Simulation summary

formula, symmetry, case, measured, functional, result
tetragonal TiVO4, I4_1md, -, -, PBEsol, cell length a 6.444 Å; lattice parameter c 5.803 Å; ρ_calc 4.489 g/cm³; average nearest-neighbor distance 1.855 Å; minimum first-shell distance around O 1.841 Å; longest O–neighbour distance in the first coordination sphere 2.057 Å
Mg4Zn3O7, Cm, -3% uniaxial strain along [001], -, PBEsol, cell length a 13.08 Å; b 3.022 Å; lattice parameter c 7.118 Å; ρ_calc 5.134 g/cm³; average nearest-neighbor distance 2.094 Å; minimum first-shell distance around Mg 2.082 Å
Na3MnP2, Ibam, -, -, PBE, cell length a 6.909 Å; b 12.76 Å; lattice parameter c 5.901 Å
FeSi-type RuSi, P213, -, "a = 4.73 Å (FeSi type (B20)), density = 8.25 g/cm³ (FeSi type)", LDA, cell length a 4.664 Å; ρ_calc 8.456 g/cm³; average nearest-neighbor distance 2.364 Å; shortest Ru–X distance (X any atom) 2.364 Å
olivine-type LiCdPO4, -, -0.75% [100] uniaxial strain, -, PBEsol, cell length a 10.68 Å; b 6.306 Å; lattice parameter c 4.800 Å; ρ_calc 4.403 g/cm³; average nearest-neighbor distance 1.727 Å; minimum first-shell distance around O 1.534 Å
cubic Ga3AlN4, P-43m, -, -, PBEsol, cell length a 4.466 Å; ρ_calc 5.446 g/cm³; average nearest-neighbor distance 1.915 Å; minimum first-shell distance around N 1.895 Å; longest N–neighbour distance in the first coordination sphere 1.947 Å
YCI, -, "sheet, +2.25% uniaxial strain along a shortest lattice vector", -, PBEsol, cell length a 3.922 Å; b 7.145 Å; average nearest-neighbor distance 2.240 Å; distance between the outermost atomic planes 6.865 Å; minimum first-shell distance around C 1.325 Å; longest C–neighbour distance in the first coordination sphere 1.325 Å
cubic LuAg, Pm-3m, -, "a = 3.54 Å (CsCl type, 298 K)", PBE, cell length a 3.562 Å; ρ_calc 10.39 g/cm³; average nearest-neighbor distance 3.085 Å
trigonal MoSi3C4, P3m1, -, -, PBE, cell length a 3.109 Å; lattice parameter c 10.64 Å; ρ_calc 4.254 g/cm³; average nearest-neighbor distance 1.914 Å
hexagonal ZrSiC2, P6_3mc, under biaxial strain of -0.75% in the (0001) plane, -, PBE, cell length a 3.289 Å; lattice parameter c 11.35 Å; ρ_calc 4.479 g/cm³; average nearest-neighbor distance 1.979 Å; minimum first-shell distance around Si 1.907 Å; longest Si–neighbour distance in the first coordination sphere 1.981 Å
Hf3Nb2N5, R-3m, -, -, r²SCAN, cell length a 3.157 Å; lattice parameter c 38.86 Å; ρ_calc 11.75 g/cm³; average nearest-neighbor distance 2.229 Å
stannite-type Cu2CdSnTe4, -, under biaxial strain of -1.2% in the (001) plane, "unstrained Cu2CdSnTe4 (stannite, I-42m): a = 6.198, c = 12.256 Å (300 K); unstrained Cu2CdSnTe4 (tetragonal, I-42m): density = 6.1318 g/cm³ (calculated from lattice parameters, X-ray diffraction)", PBEsol, cell length a 6.116 Å; lattice parameter c 12.43 Å; ρ_calc 6.203 g/cm³; average nearest-neighbor distance 2.606 Å; minimum first-shell distance around Cd 2.795 Å; longest Cd–neighbour distance in the first coordination sphere 2.795 Å